Simulation summary

At the r2SCAN+rVV10 level, tricarbonyl(1,3-cyclohexadiene)ruthenium adsorbed on bare RuO2(110) (coverage 0.85 per nm², intact) (remark: partly dissociated, with a bond stretched by over 18%; the slab's magnetism is unchecked; the slab's magnetism is probably much exaggerated) shows a shortest interfacial O-Ru bond, adsorbate O to substrate Ru of 2.13 Å, a shortest interfacial C-O bond, adsorbate C to substrate O of 1.33 Å, a maximum adsorption-induced Ru–C bond length change of 1.432 Å, a maximum adsorption-induced C–O bond length change of 0.094 Å and a largest change in C–C bond distance upon adsorption of -0.089 Å.

According to rev-vdW-DF2, the adsorption system SiH₂OC(CH₃)(CHC(CH₃)(O)) on ruthenium (0001) has a nearest-neighbour O_ads–Ru_surf distance of 2.05 Å, a nearest-neighbour C_ads–Ru_surf distance of 2.21 Å, a nearest-neighbour Si_ads–Ru_surf distance of 2.38 Å, a nearest-neighbour H_ads–Ru_surf distance of 1.70 Å, a d_max(C-C) within the adsorbate of 1.52 Å and a maximum C–O bond distance in the adsorbate of 1.48 Å.